DFT results

Mg2Au4Sn in C2/m, No. 12, substitutional gallium impurity at the gold site (next to 8 Au and 6 Mg), site fraction 1/24
functional: DFT (PBEsol)
remark: doubtful
substitutional energy: -0.33 eV

Cd2Sn2AsSb3 in C2, No. 5, substitutional silver impurity at the cadmium site, site fraction 1/8
functional: SOGGA
substitutional energy: 0.58 eV

Al8PAs5Sb2 in Cm, Zn substituting for Al (site 3 of 8), 1 in 24
functional: DFT (r2SCAN)
remark: doubtful
substitutional energy: 1.10 eV

PtAgBi6 in R-3, Cd substituting for Ag, 1 in 4
functional: r2SCAN+SOC
substitutional energy: -0.18 eV